elementary step CCHCHCHCO* + * → CHCHCHC* + CO* on Ni(111)
functional: optB88-vdW//rev-vdW-DF2
remark: the same calculation in rev-vdW-DF2 missed its lab check
activation barrier from the adsorbed reactant: 0.49 eV

reaction RuCp2* → Ru(Cp)* + (Cp)* on Ru(0001) precovered with 10.1 H per nm², simulation cell of 1.59 nm² in the surface plane
functional: RPBE//rev-vdW-DF2
remark: the search may have missed a lower arrangement of the layer; DFT didn't follow the whole path
energy of the transition state relative to the gas-phase reactant: 2.33 eV

amorphous mixed oxide of indium, gallium and zinc in the atomic proportions 1:3:2, Ga atom (bonded to 4 O; 3.14 Å from the defect) at interstitial H (charge -1; as a hydroxyl; nearest metals Zn at 2.6 Å, In at 2.6 Å, In at 2.7 Å, Ga at 3.0 Å and Ga at 3.1 Å)
functional: r2SCAN
remark: not checked against measurements; a learned potential made the glass; metals trap two of the electrons, and in HSE06 such forms are almost never as stable as charge +1; without the cell's charged background, about 0.2 eV higher per unit of positive charge; with the core hole its sign may differ
initial-state Ga 1s binding-energy shift (relative to its element's mean in the defect-free film): 0.12 eV
initial-state Ga 1s binding-energy shift (relative to the same atom without the defect): 0.12 eV

CaPtIn2 intermetallic [Cmcm], geometry optimized at the r²SCAN level, axis convention a < c < b
functional: HSE06
ballistic conductance per area (across the (111) plane): 0.497 ×10¹⁵ S/m²

bare Cu(111), reaction [C6H3N3]H* + RuO4 → [C6H3N3]ORuO2(OH)* at a full inhibitor layer of benzotriazole (bound by benzotriazole → C6H4N3* + ½ H2; 4.7 per nm²), 1.48 nm² cell, gas at 10 Pa
functional: transition-state theory on r²SCAN+rVV10
remark: not checked against measurements; from a constrained structure, not a true saddle; with estimated vibrations
log10 of the reverse rate constant in s⁻¹ (250 °C): -5.1
log10 of the reaction probability per collision (250 °C): -4.3

decomposition of chemisorbed or physisorbed CHNH to surface-bound HCN and H on Co/Si-terminated CoSi2(110)
functional: r²SCAN+rVV10//rev-vdW-DF2
remark: not checked against measurements
reaction energy (each species adsorbed separately): 0.35 eV

amorphous HfO2, one N2 molecule, at one cell's bottleneck, centred 1.68 Å from the nearest atom of the undisturbed glass, closest contact N to O 1.74 Å, at the transition state
functional: r²SCAN+rVV10
remark: a learned potential made the glass; for the intact gas, which may also react with the glass; the gas reacts beyond the saddle; the gas is partly an ion, which semilocal DFT favours; a lower path may be missing
harmonic wavenumber of the guest with the glass held still (highest mode): 1740 cm-1
harmonic wavenumber of the guest with the glass held still (2nd highest mode): 700 cm-1
harmonic wavenumber of the guest with the glass held still (3rd highest mode): 540 cm-1
harmonic wavenumber of the guest with the glass held still (4th highest mode): 450 cm-1
harmonic wavenumber of the guest with the glass held still (5th highest mode): 300 cm-1

amorphous mixed oxide of indium, gallium and zinc in the atomic proportions 1:3:6, Ga atom (with a share of the trapped electrons; neighbours O at 1.85, 1.94 and 1.97 Å; nearest metal Ga at 2.58 Å; 1.32 Å from the defect) at an O vacancy (charge 0; the missing O was bonded to 2 Ga and 1 Zn; nearest metals Ga at 1.3 Å, Ga at 1.3 Å, Zn at 3.0 Å, Zn at 3.0 Å and Zn at 3.5 Å)
functional: r2SCAN
remark: such values missed their lab check; a learned potential made the glass; includes a lasting rearrangement of the glass; the sign means little, as η is near 1
quadrupole coupling C_Q of ⁷¹Ga: 21.9 MHz
field-gradient asymmetry η: 0.97

F on O's site in a stack of amorphous Al2O3 between TaN(001) electrodes with 4.8 more O per nm², 2.1 Å from the outermost electrode layer at interface 1, site with 2 Al + 1 Ta nearest neighbours, areal density 8.0×10¹³ cm⁻²
functional: PBEsol
remark: one site in one model; not checked against measurements
formation energy at the electrode's Fermi level (against F2 molecules and O2 molecules): -0.10 eV

reaction of adsorbed Ta(C2H5)F4 with adsorbed H to form adsorbed TaF4 and adsorbed C2H6 on the Al-terminated (110) facet of Al3Ta
functional: optB88-vdW//rev-vdW-DF2
remark: this method puts whole depositions too far uphill
reaction energy (each species adsorbed separately): -0.61 eV

Si(110) with adsorbed H covering the rest of the surface, band of the Si-H stretch of SiH bonded to three Si (2 modes per cell) at the reacting site before the step BH3(g) → BH2* + H* (at two bonded surface atoms (bare Si and bare Si)), lateral cell size 1.3 nm²
functional: rev-vdW-DF2
harmonic wavenumber (intensity-weighted mean): 2058 cm-1

aqueous-phase [Y(SO4)(H2O)7]+, square antiprismatic, singlet, ligand bound by 1 sulfuryl O; ligand, in any protonation state: sulfate
functional: ωB97M-V/SMD//B3LYP-D4 with no outer waters
HOMO energy: -9.959 eV
LUMO energy (may be a diffuse state): 0.363 eV
continuum solvation energy: -660.2 kJ/mol
dipole moment (about the center of mass): 36.44 D

otherwise H-covered InN(0001), reaction H2(g) + CH3* → H* + CH4(g) (exchange with a surface group; the molecule's H atom bonds to the surface group's C atom, and the rest of the molecule stays on the surface) at a surface In atom, H on three top atoms in four, a neighbouring In bears H, 1.30 nm² cell
functional: HSE06-D3(BJ)//r²SCAN+rVV10
remark: not checked against measurements
adsorption energy before reaction (negative if bound): -0.20 eV
reaction energy (from the separated reactants to the separated products): -0.24 eV
reaction energy (from the separated reactants to the adsorbed products, before desorption): -0.63 eV
desorption energy of the gaseous product: 0.39 eV

the gas-phase reaction GaCl2(acac) → GaCl2 + acac, acac: acetylacetonato
functional: a collision-limit estimate on ωB97M-V//PBE0-D3(BJ)
remark: not checked against measurements
log10 of an upper bound on the high-pressure rate constant in s⁻¹ (200 °C): -26.5
log10 of an upper bound on the high-pressure rate constant in s⁻¹ (300 °C): -18.2
log10 of an upper bound on the high-pressure rate constant in s⁻¹ (400 °C): -12.4

sinoite (N2OSi2), F_i
functional: r2SCAN
remark: the spin is unsure; a lower state may be missing
unpaired electrons (charge +1): 0.0
unpaired electrons (charge 0): 1
unpaired electrons (charge -1): 0.0
local moment on the F atom (charge 0, in its PAW sphere): 0.36 μB

wurtzite-type AlN(0001) capacitor with O-terminated IrO2(100) electrodes at zero bias, 8-cation-layer single-domain film, rutile-type IrO2 coherently strained to it
functional: r²SCAN+rVV10
remark: not checked against measurements; an electrode reconstructed; an interface reacted
out-of-plane electric field in the film (negative if it opposes the polarization): -1.7 MV/cm

Si3N4 (amorphous, surface NH2: 4.3 nm⁻², surface NH: 4.3 nm⁻²), etch step (*N)3SiF + H2O(g) → (*N)2SiF(OH) + *NH (H2O breaking the Si-N back bond), Si site with initial bond lengths Si-F 1.61 Å and Si-N 1.74, 1.74, 1.75 Å, breaking the 1.74 Å bond, 1.16 nm² cell
functional: r²SCAN+rVV10
remark: one patch of a glass that a learned potential made; one site of one small amorphous model; the surface is metastable, as it has a lower form
Si-O distance at the transition state (a bond that the reaction forms): 1.83 Å
N-H distance at the transition state (a bond that the reaction forms): 1.50 Å
O-H distance at the transition state (a bond that the reaction breaks): 1.09 Å
Si-N distance at the transition state (a bond that the reaction breaks): 2.10 Å
lower bound on the transition state's imaginary frequency: 661 cm-1

amorphous Al2O3 with 7.2 OH per nm², Mo(CO)6 adsorbed on a full inhibitor layer of pivalic acid (bound by tBuCOOH + OH* → C5H9O2* + H2O; 3.6 per nm²), 1.11 nm² cell, gas at 10 Pa
functional: transition-state theory on rev-vdW-DF2//r²SCAN+rVV10
remark: not checked against measurements; one patch of a glass that a learned potential made; the slab has a lower form; with estimated vibrations
log10 of the equilibrium fractional coverage by the intact molecule, ignoring reactions (250 °C): -10.4

gallium nitride GaN, (Vac_N–Ca_Ga) defect complex, total spin moment of 1 μB in the +1 charge state and 0 μB in the 0 charge state
functional: DD-r²SCAN + one-dimensional multiphonon theory with HSE06 coupling
remark: other routes probably dominate; such values missed their lab check badly, and real capture can be far faster
direct multiphonon capture cross-section at 300 K (electron capture at charge +1): 1.3e-19 cm²

Rh2As [Fm-3m]
functional: r2SCAN
remark: not checked against measurements
ballistic conductance per area (across the (001) plane): 0.749 ×10¹⁵ S/m²
ballistic conductance per area (across the (110) plane): 0.713 ×10¹⁵ S/m²
ballistic conductance per area (across the (111) plane): 0.726 ×10¹⁵ S/m²
ballistic conductance per area (mean over all planes): 0.727 ×10¹⁵ S/m²

amorphous SiO2 with 2.1 OSiMe3 and 2.1 OH per nm², recoil ejection of H from the surface, outermost H coordinated to 1 C of the surface, kicked straight out along the normal, lateral cell area 1.45 nm², 0 K
functional: r²SCAN+rVV10 on r²SCAN geometries
remark: not checked against measurements; a learned potential made the glass
frozen-atom removal energy (to take neutral H far away with every atom frozen): 4.81 eV

clean (100) surface of TiN, reaction Ru(chd)(CO)3 → RuC9H8O3* (in which its C bonds to the surface's N; Ru(chd)(CO)3 = tricarbonyl(1,3-cyclohexadiene)ruthenium), 1.16 nm² supercell, gas pressure 10 Pa
functional: transition-state theory on optB88-vdW//r²SCAN+rVV10
remark: r2SCAN+rVV10 missed its lab check on sticking probabilities; a structure isn't fully relaxed; with estimated vibrations
log10 of the rate constant of the reaction from the adsorbed state in s⁻¹ (250 °C): 5.1

RP-structured Sr3Zr2O7, (001) film at +2% biaxial strain, space group Cmc21, the ideal Ruddlesden-Popper cell's axes a ≤ b, single domain at 0 K and fixed strain
functional: PBEsol
remark: not checked against measurements; the cell is polar, so this may be a frozen ferroelectric's response
permittivity between fields of ±1 MV/cm (normal to the film): 17.9
polarization induced by 1 MV/cm (normal to the film): 1.50 μC/cm²
energy density stored at 1 MV/cm (normal to the film): 0.75 J/cm³

indium phosphide InP, Cl_i migration, path: the lowest for long-range travel, charge +1
functional: r2SCAN
remark: this method missed its lab check
lowest principal value of the saddle's elastic dipole less the ground state's orientation average (positive if it expands the crystal): -1.9 eV
middle principal value of the saddle's elastic dipole less the ground state's orientation average (positive if it expands the crystal): 2.7 eV
highest principal value of the saddle's elastic dipole less the ground state's orientation average (positive if it expands the crystal): 3.4 eV